DFT results

According to DFT (PBEsol), B at the Si position (BSi) in stannite Cu2HgSiTe4 (1 in 4) (remark: doubtful) has a lattice constant c of 11.70 Å.

According to DFT-LDA, Bi at the Ti position (BiTi) in tetragonal lead(II) titanate (12.5% Bi) has a calculated widest gap near the Fermi level of 1.311 eV and a calculated gap between filled and empty levels of 0.187 eV.

At the DFT (PBEsol) level, the (110) facet of palladium (12.3 Å film) shows a density of states within about 0.2 eV of the Fermi level of 2.258 states/eV per atom.

According to PBE+D3(BJ), the neutral Se vacancy (VSe) (next to 3 Ta) in TaMoS2Se2 (space group P3m1, #156) (24-atom cell) (remark: doubtful) has a density of states within about 0.4 eV of the Fermi level of 0.227 states/eV per atom.

At the DFT (PBE) level, the (100) facet of ordered Hf0.5Zr0.5Si (space group P21/m, #11) (5.3 Å film) shows a mean distance to the nearest neighbour of 2.646 Å, a distance between the film's outermost nuclei of 3.870 Å and a shortest distance between two atoms of 2.624 Å.

According to r2SCAN meta-GGA, the (100) facet of PbCaH4 (space group Pmn21, #31) (5.4 Å film) has an electron affinity of 2.48 eV.

At the DFT (PBEsol) level, a neutral Li interstitial in InGaN2 (space group P3m1) (under +1% of biaxial strain in the (0001) plane (on the ordered crystal's own axes), 36-atom cell) shows a largest shift of a host atom of 0.109 Å.

At the DFT-LDA level, the (101) facet of CuAl2-type Ta2Ni (7.5 Å film) shows a surface energy of 3.11 J/m2.

At the AM05 level, Al4PAs2Sb (space group R3m, #160) shows a hole mass (harmonic mean over directions) of 0.262 m_e.

According to MS2, the (11-20) facet of WC-type tantalum monoarsenide (11.8 Å film) has a work function of 4.35 eV.

At the PBEsol+D3 level, the (001) facet of rock-salt aluminium nitride (8.1 Å film) shows an ionization potential of 5.00 eV. Experiment gives AlN (P63mc) an ionisation energy of 9.5 eV (air-exposed epitaxial film, unchanged after sputter and anneal, synchrotron ARUPS).

According to DFT (PBEsol), the (110) surface of Sc3InN4 (space group P4/mmm) (6.8 Å film) has a surface energy of 1.19 J/m2.